Calculated properties

Compound & System & Method & Maximum PF/τ at 300 K [×10¹⁰ W/(m K² s)] & Maximum PF/τ at 600 K [×10¹⁰ W/(m K² s)] & Maximum PF/τ at 900 K [×10¹⁰ W/(m K² s)] \\
\hline
cubic barium stannate & p-type carriers & HSE06 + spin-orbit coupling & 32 & 64 & 89 \\